First-principles data

a single platinum adatom on titanium (0001) subjected to 3% in-plane biaxial compression was studied in PBEsol (remark: the program warned about an electronic state; the clean slab's structure differs between functionals), where its closest Ti separation at the diffusion saddle point (lowest-barrier hop) equals 2.39 Å, its adatom height at the transition state of the easiest hop, relative to the clean surface's outermost atom equals 1.42 Å and its abs(ms) of the adatom from Hirshfeld partitioning, saddle point of the lowest-barrier hop equals 0.00 Bohr magnetons.